First-principles data

transition-state theory on rev-vdW-DF2//r2SCAN+rVV10 run on bare Cu(111), reaction Ru(EtCp)2 → C14H17Ru* + H* (by C-H scission; Ru(EtCp)2 = bis(ethylcyclopentadienyl)ruthenium) at a full inhibitor layer of butylsilane (bound by SiH3(nBu) → SiC4H11* + ½ H2; 6.1 per nm²), 1.48 nm² cell, gas at 10 Pa (remark: not checked against measurements; a surface atom is drawn up, over an unknown barrier; from a constrained structure, not a true saddle; with estimated vibrations) finished: Arrhenius parameter Ea for the rate constant from the adsorbed state at 250 °C = 4.68 eV, log10 of the first-order rate constant for reaction of the adsorbed species, in s⁻¹, at 250 °C = -31.2, decadic logarithm of the reaction probability per incident molecule at 250 °C = -46.3